First-principles data

A zirconium-for-magnesium substitution in MgO in Fm-3m, #225 (q = +1, 1 unpaired spin, without phonon-carrier scattering) was studied in PBEsol (partly with r2SCAN force constants) + T-matrix and Boltzmann transport (remark: the same calculation in r2SCAN missed its lab check on dopants that give free carriers; the defect's scattering is probably a little low; leaves out scattering by the defect's spin or reorientation; sensitive to a small gap between the defect's levels), where its threshold defect concentration (lowering the lattice thermal conductivity at 300 K by 10%) equals 2.1e+19 cm⁻³ and its threshold defect concentration (lowering the lattice thermal conductivity at 300 K by 50%) equals 3.3e+20 cm⁻³.

the transition structure for gas-phase silyl-group transfer between RhCl3 and SiHCl3 to form Rh(SiCl3)Cl2 and HCl (singlet-state reaction) was studied in ωB97X-D3(BJ), where its Rh-Cl distance (breaking bond) equals 2.25 Å, its Rh-Cl Mayer bond order (breaking bond) equals 0.87, its H-Si distance (breaking bond) equals 2.12 Å, its H-Si Mayer bond order (breaking bond) equals 0.16, its Rh-Si distance (forming bond) equals 2.23 Å and its Rh-Si Mayer bond order (forming bond) equals 0.98.